crystal; case; method; remark; net growth per cycle of rhodium at a deposition temperature of 400 °C [atoms/nm²]
thermal atomic layer deposition of Rh on Rh(111) using RhF6, NH3 and H2, pulsed in that order; doses: 10 Pa for 2 s then 100 Pa for 10 s then 100 Pa for 10 s, with 5 s purges; a mean-field microkinetic model on RPBE//rev-vdW-DF2 (worse than guessing on published processes); "this model missed its lab check; saturation is unsure, as dense layers rebuild the surface; etching; that may be false, as this functional puts deposition too far uphill; etching may be this functional's error"; -1.3